wurtzite GaN with In on 25% of the cation sites, stress-free, one quasi-random Ga36In12N48 cell; LDA (remark: not checked against measurements); static permittivity perpendicular to c (at fixed strain) 10.64; static permittivity along c (at fixed strain) 11.78
wurtzite Al0.75Sc0.25N with La on 16.7% of the cation sites, (0001) film at -3% biaxial strain, one quasi-random Al28Sc12La8N48 cell; PBEsol (remark: not checked against measurements); static permittivity perpendicular to c (at fixed strain) 13.93; static permittivity along c (at fixed strain) 16.08
aluminum-doped wurtzite Zn₀.₆₇Mg₀.₃₃O (12.5% of the cation sites) with 6.25% compensating cation vacancies, stress-free, one quasi-random Zn23Mg16Al6O48 cell; r²SCAN+rVV10 (remark: not checked against measurements); static permittivity perpendicular to c (at fixed strain) 7.02; static permittivity along c (at fixed strain) 8.67
wurtzite AlN co-doped with Ca (8.33% of cation sites) and Ge (8.33% of cation sites), stress-free, one quasi-random Al40Ca4Ge4N48 cell; PBEsol; static permittivity perpendicular to c (at fixed strain) 8.97; static permittivity along c (at fixed strain) 10.61
wurtzite Ga0.75Sc0.25N with Al on 8.33% of the cation sites, stress-free, one quasi-random Ga32Sc12Al4N48 cell; HSE06 (remark: not checked against measurements); static permittivity perpendicular to c (at fixed strain) 9.92; static permittivity along c (at fixed strain) 12.09
wurtzite AlN co-doped with Sr (4.17% of cation sites) and Si (4.17% of cation sites), stress-free, one quasi-random Al44Sr2Si2N48 cell; LDA; static permittivity perpendicular to c (at fixed strain) 8.52; static permittivity along c (at fixed strain) 10.66
wurtzite AlN alloyed with Y at 16.7% of the cation sites, (0001) film at +3% biaxial strain, one quasi-random Al40Y8N48 cell; r2SCAN (remark: not checked against measurements); static permittivity perpendicular to c (at fixed strain) 9.79; static permittivity along c (at fixed strain) 12.22
wurtzite AlN co-doped with Mg (25% of cation sites) and Ta (12.5% of cation sites), (0001) film at +1% biaxial strain, one quasi-random Al30Mg12Ta6N48 cell; r²SCAN+rVV10 (remark: not checked against measurements); static permittivity perpendicular to c (at fixed strain) 9.01; static permittivity along c (at fixed strain) 11.67
wurtzite AlN co-doped with Mg (8.33% of cation sites) and Ti (8.33% of cation sites), (0001) film at +3% biaxial strain, one quasi-random Al40Mg4Ti4N48 cell; LDA (remark: not checked against measurements); static permittivity perpendicular to c (at fixed strain) 9.50; static permittivity along c (at fixed strain) 13.10
wurtzite GaN alloyed with Gd at 41.7% of the cation sites, stress-free, one quasi-random Ga28Gd20N48 cell; LDA (remark: not checked against measurements); static permittivity perpendicular to c (at fixed strain) 12.82; static permittivity along c (at fixed strain) 15.48
wurtzite Al0.75Sc0.25N with O on 6.25% of the anion sites and compensating vacancies on 2.08% of the cation sites, stress-free, one quasi-random Al35Sc12N45O3 cell; LDA; static permittivity perpendicular to c (at fixed strain) 9.20; static permittivity along c (at fixed strain) 12.08
wurtzite AlN co-doped with Ca (25% of cation sites) and Si (25% of cation sites), stress-free, one quasi-random Al24Ca12Si12N48 cell; HSE06; static permittivity perpendicular to c (at fixed strain) 10.24; static permittivity along c (at fixed strain) 12.39
wurtzite GaN with Gd on 8.33% of the cation sites, (0001) film at +3% biaxial strain, one quasi-random Ga44Gd4N48 cell; LDA (remark: not checked against measurements); static permittivity perpendicular to c (at fixed strain) 11.44; static permittivity along c (at fixed strain) 12.61
wurtzite AlN alloyed with La at 33.3% of the cation sites, (0001) film at +3% biaxial strain, one quasi-random Al32La16N48 cell; r2SCAN (remark: not checked against measurements); static permittivity perpendicular to c (at fixed strain) 16.59; static permittivity along c (at fixed strain) 19.62
titanium-doped wurtzite Al₀.₆₇Sc₀.₃₃N (12.5% of the cation sites) with 4.17% compensating cation vacancies, stress-free, one quasi-random Al24Sc16Ti6N48 cell; r²SCAN+rVV10; static permittivity perpendicular to c (at fixed strain) 10.70; static permittivity along c (at fixed strain) 20.15
wurtzite AlN co-doped with Ca (4.17% of cation sites) and V (2.08% of cation sites), stress-free, one quasi-random Al45Ca2VN48 cell; LDA; static permittivity perpendicular to c (at fixed strain) 8.73; static permittivity along c (at fixed strain) 10.49
wurtzite ZnO with Mg on 50% of the cation sites, with the dopants filling whole columns along c, stress-free, Zn24Mg24O48 cell; LDA (remark: not checked against measurements); static permittivity perpendicular to c (at fixed strain) 6.92; static permittivity along c (at fixed strain) 7.88
wurtzite AlN co-doped with Ca (16.7% of cation sites) and Zr (16.7% of cation sites), (0001) film at -3% biaxial strain, one quasi-random Al32Ca8Zr8N48 cell; LDA (remark: not checked against measurements); static permittivity perpendicular to c (at fixed strain) 10.82; static permittivity along c (at fixed strain) 12.42
cerium-doped wurtzite Zn₀.₆₇Mg₀.₃₃O (2.08% of the cation sites) with 2.08% compensating cation vacancies, stress-free, one quasi-random Zn30Mg16CeO48 cell; HSE06 (remark: not checked against measurements); static permittivity perpendicular to c (at fixed strain) 7.91; static permittivity along c (at fixed strain) 8.73
wurtzite AlN co-doped with Mg (8.33% of cation sites) and Hf (8.33% of cation sites), (0001) film at +2% biaxial strain, one quasi-random Al40Mg4Hf4N48 cell; PBEsol (remark: not checked against measurements); static permittivity perpendicular to c (at fixed strain) 9.19; static permittivity along c (at fixed strain) 12.48
wurtzite AlN with Be on 12.5% of the cation sites and Hf on 12.5% of the cation sites, stress-free, one quasi-random Al36Be6Hf6N48 cell; r2SCAN (remark: linear only in small fields); static permittivity perpendicular to c (at fixed strain) 9.41; static permittivity along c (at fixed strain) 15.82
wurtzite GaN alloyed with Sc at 41.7% of the cation sites, stress-free, one quasi-random Ga28Sc20N48 cell; HSE06 (remark: not checked against measurements); static permittivity perpendicular to c (at fixed strain) 10.49; static permittivity along c (at fixed strain) 13.27
wurtzite Al0.67Sc0.33N with Ga on 8.33% of the cation sites, (0001) film at +3% biaxial strain, one quasi-random Al28Sc16Ga4N48 cell; LDA (remark: not checked against measurements); static permittivity perpendicular to c (at fixed strain) 10.45; static permittivity along c (at fixed strain) 18.41
wurtzite GaN co-doped with Zn (16.7% of cation sites) and Ta (8.33% of cation sites), stress-free, one quasi-random Ga36Zn8Ta4N48 cell; PBEsol (remark: not checked against measurements); static permittivity perpendicular to c (at fixed strain) 11.23; static permittivity along c (at fixed strain) 12.62